DFT results

Within r²SCAN, cubic Sc₃AlN (space group Pm-3m) is found to have an atomic volume of 17 Å³/atom.

orthorhombic Ni₆S₅ (space group Cmc2₁) was studied in r²SCAN, where its ρ equals 5.50 g/cm3, its decomposition energy ΔEd (compound minus competing phases) equals 68 meV atom⁻¹, its atomization energy per atom equals 4.25 eV per atom and its N(EF) equals 0.49 per eV per atom.

Within r²SCAN, LaMn6Ge6 (space group Cmmm) is found to have a compression modulus of 72 GPa.

Within r²SCAN, 4H-Ag (space group P63/mmc) is found to have a compression modulus of 103 GPa. In experiments on Ag (Fm-3m), the bulk modulus is 103.6 GPa.